First-principles data

Crystal, Symmetry, Case, measured, Functional, Remark, Result
HfSiO4, F-43m, -, HfSiO4 (amorphous): band gap = 6.0 eV, AM05, -, calculated band gap 5.38 eV
ZrCoP, F-43m, -, -, DFT-PBE, -, hole mass (harmonic mean over directions) 1.235 m_e; shear modulus (Hill average) 83.42 GPa; Young's modulus (Hill average) 214.7 GPa; elastic constant C11 291.4 GPa; elastic constant C12 106.2 GPa
LaIn6, P4/nbm, -, -, MACE-MPA-0 (machine-learned potential), -, lowest optical phonon at the zone centre (negative if imaginary) 17.24 cm⁻¹
NaEuGa6, P4/mmm, -, -, DFT (LDA), doubtful, density of states within about 0.2 eV of the Fermi level 0.578 states/eV per atom; spin polarisation near the Fermi level 23.48 %
BaTe2, I4/mcm, (001) plane strained biaxially by +2%, -, PBE0, -, calculated band gap 1.72 eV
In5Sn, R32, -, -, optB88-vdW, doubtful: it includes the strain energy of another functional's geometry, energy of formation 0.02 eV/atom
BaPbZr2O6, I4mm, +1.6% biaxial strain in the (001) plane, -, DFT-PBEsol, doubtful, hole mass (harmonic mean over directions) 1.506 m_e
NiZn3Fe8O16, Pmm2, -, -, DFT-r2SCAN, -, largest spin moment on one atom 4.110 μB
Mg5ZnS6, C2/m, -, -, DFT-r2SCAN, -, shortest distance from S to its first shell of neighbours 2.555 Å; longest distance from S to its first shell of neighbours 2.611 Å
ordered ZnS0.8Te0.2, R3m, -, -, Stillinger-Weber (force field), -, bulk modulus 106 GPa
Hf2S3Se, Imm2, -, -, HSE06@PBE, -, calculated smallest direct gap 1.059 eV
RhCoAl2, P4/mmm, -, -, DFT-PBE, -, density of states within about 0.2 eV of the Fermi level 0.380 states/eV per atom; mean Fermi velocity 3.731 10⁵ m/s; shear modulus (Hill average) 96.63 GPa; Young's modulus (Hill average) 247.2 GPa; elastic constant C11 329.4 GPa; elastic constant C12 83.33 GPa
Ba3MgP2O, P4/mmm, -, -, HSE06@PBE, -, calculated smallest direct gap 1.273 eV
LaMnSi2, Cmcm, -2% biaxial strain in the (100) plane, -, PET-OMat-S (machine-learned potential), -, "energy relative to the unstrained cell 8.787 meV/atom; mean in-plane stress, positive in tension -3.981 GPa"
Li7AgO4, P-43m, -, -, MACE-MPA-0 (machine-learned potential), -, lowest optical phonon at the zone centre (negative if imaginary) -50.06 cm⁻¹
ordered AlIn0.5Ga0.5O3, R3, (0001) plane strained biaxially by +2%, -, SevenNet-0 (machine-learned potential), -, volume 10.2 Å³/atom
K2AgFeF6, Fm-3m, under uniaxial strain of +2% in the [111] direction, -, LDA+U, not the ground state; doubtful, mean electron mass 7.78 m_e
NaSr2O6Br, Fm-3m, -, -, DFT-PBEsol, doubtful, hole mass (harmonic mean over directions) 1.413 m_e
Al5Sb4Bi, R3m, -, -, PET-OMat-S+D3(BJ) (machine-learned potential), -, bulk modulus 52 GPa
InAlO3, R3c, "biaxially strained by +4.5% in the (11-20) plane, cell otherwise fixed", -, DFT-PBEsol, -, mean distance to the nearest neighbour 1.973 Å; shortest distance from O to its first shell of neighbours 1.913 Å; longest distance from O to its first shell of neighbours 2.311 Å
ZnSnO2, I4mm, -, -, DFT (LDA), -, volume 15.2 Å³/atom
ordered In0.5Ga0.5Se, -, two-dimensional (2D) nanosheet, -, DFT-PBEsol, doubtful, hole mass (harmonic mean over directions) 2.959 m_e
ordered InP0.5Sb0.5, P-4m2, lattice parameters set to In2AsSb values, -, PET-MAD-S 1.6 (machine-learned potential), -, lowest optical phonon at the zone centre (negative if imaginary) 43.05 cm⁻¹
AlSb, P4/nmm, -, -, DFT-r2SCAN, doubtful, density of states within about 0.2 eV of the Fermi level 0.531 states/eV per atom; mean Fermi velocity 8.692 10⁵ m/s